Computed values

* wurtzite GaN [No. 186], Be_{Ga}–F_{i} pair, charge 0, C1 symmetry, local vibrational mode: the 5th highest of 5, in a phonon gap: r²SCAN fraction of the mode's kinetic energy on one N atom 1.53 Å from the defect F atom 0.25, proportion of the vibrational mode's kinetic energy localised on the fluorine of the defect 0.21, kinetic energy distribution (KED) fraction for one gallium atom in the vicinity of the defect 0.09, proportion of the vibrational mode's kinetic energy localised on the beryllium of the defect 0.02, polar angle θ of the displacement relative to c (defect F) 74 deg